First-principles data

* triclinic Al5 Co1 Ir1 Ta1 (space group P1): OFR2 (remark: doubtful: it includes the strain energy of another functional's geometry) formation energy -0.38 eV per atom
* orthorhombic C2 V2 Zr1 (space group Immm): LAK (remark: doubtful: it includes the strain energy of another functional's geometry) formation energy -0.71 eV per atom
* Pb3HgTe4 (space group R-3m): PET-MAD-S 1.6 (machine-learned potential) formation energy -0.40 eV per atom
* chalcopyrite AgAlS2: MS-PBEl formation energy -0.75 eV per atom
* tetragonal Al4 Fe5 Si1 (space group P4/mmm): BEEF-vdW (remark: doubtful: it includes the strain energy of another functional's geometry) formation energy -0.37 eV per atom
* Rh3PtAl4 (space group R-3m): GGA-PBEsol formation energy -1.01 eV per atom
* orthorhombic ordered LaP0.8Sb0.2 (space group Immm): GGA-PBEsol formation energy -1.47 eV per atom
* hexagonal C2 Pb1 Sn1 V4 (space group P-6m2): MACE-MPA-0 (machine-learned potential) formation energy -0.28 eV per atom